Calculated properties

| Crystal | Space group | Case | Functional | Remark | Result |
|---|---|---|---|---|---|
| sapphire (Al$_{2}$O$_{3}$) | - | H$_{i}$-Ge$_{Al}$, charge -2, C3 symmetry, local vibrational mode: the 2nd highest of 2, a bend or wag of H across its bonds to Ge and Al, 2-fold degenerate | RPBE at r²SCAN's lattice | - | harmonic vibrational wavenumber 1179 cm^-1 |
| amorphous SiO2 with 4.1 OH per nm² | - | band of the bend of OH bonded to Si (mixed with the Si-O stretch of OH bonded to Si; motion of the slab's own bonds; one mode per cell) at the reacting site after the step O-H* + (O)2HfCl2* → (O)3HfCl* + HCl (earlier: HfCl4 binds at O-H and loses Cl as HCl, then the grafted group loses Cl as HCl to another O-H), 1.5 nm² cell | PBEsol | such values missed their lab check in r2SCAN+rVV10; one small patch, and a learned potential made the glass; the product may have lower forms; less sure, as it couples to atoms that were held | ω$_{harm}$ 819 cm^-1 |
| hydroxylated monoclinic HfO$_{2}$(001) slab carrying 7.6 bridging OH groups per square nanometer | - | loss peak (mostly the O-H stretch of OH bonded to two Hf) in the infrared difference spectrum (after less before, reacting groups only, field normal to the surface, 20 cm-1 line width) of the step O-H* + SiMe3(NMe2) → O-SiMe3* + HNMe2, 1.1 nm² supercell | r²SCAN+rVV10 | such values missed their lab check in r2SCAN+rVV10; the product may have lower forms | ω$_{harm}$ 3819 cm^-1 |
| diamond cubic Si | Fd$\bar{3}$m, no. 227 | N$_{i}$-C$_{Si}$, charge 0, C1 symmetry, local vibrational mode: the highest of 5 | r2SCAN | - | harmonic vibrational wavenumber 862 cm^-1; harmonic wavenumber for a supercell of 64 lattice sites with single-k-point sampling 860 cm^-1; harmonic frequency ω with nitrogen-15 substituted for the defect's nitrogen-14 atom 841 cm^-1; harmonic vibrational frequency with silicon-30 substituted for silicon-28 at a site 1.73 Å from the defect's nitrogen atom 856 cm^-1 |
| hydroxylated bixbyite-phase In$_{2}$O$_{3}$(111) with 3.4 × 10¹⁴ bridging OH per cm² | - | band of the antisymmetric Hf-Cl stretch of Cl bonded to Hf (mixed with the skeletal bend at In bonded to six O; the higher in wavenumber of 2 such; one mode per cell) at the reacting site after the step O-H* + HfCl4 → O-HfCl3* + HCl, 1.8 nm² supercell | rev-vdW-DF2 | such values missed their lab check in r2SCAN+rVV10; noisy force constants; the product may have lower forms; less sure, as it couples to atoms that were held | ω$_{harm}$ 360 cm^-1 |
| β-Si$_{3}$N$_{4}$(0001) surface terminated with 6.0 NH$_{2}$ and 6.0 NH per nm² | - | band of the symmetric N-H stretch of weakly hydrogen-bonded NH2 bonded to Si (7 modes per cell) at the reacting site before the step N-H* + MoCl5 → N-MoCl4* + HCl, 1.5 nm² supercell | r²SCAN+rVV10 | such values missed their lab check in r2SCAN+rVV10 | intensity-weighted ⟨ν̃_harm⟩ 3499 cm^-1; ω$_{harm}$ (D in place of H) 2529 cm^-1 |
| 2×1-reconstructed (100) face of germanium with each row consisting of identically oriented SH–Ge–Ge–H dimers | - | band of the torsion of SH bonded to Ge (one mode per cell), 1.3 nm² supercell | rev-vdW-DF2 | - | ω$_{harm}$ 318 cm^-1 |